Within rev-vdW-DF2, the surface reaction HCOOH* → HCOO* + H* over Ru(10-15) in the presence of 1.8 adsorbed acac groups per nm² (1.69 nm² cell, acac: acetylacetonate) (remark: this method missed its lab check on clean surfaces' barriers; the barrier may be far too high, as the path may not begin at the reactant's lowest pose; the clean surface's value is doubtful; the clean surface's cell may differ in width) is found to have a transition-state destabilisation relative to the clean surface, both energies referenced to the gas (positive = less stable) of -0.28 eV.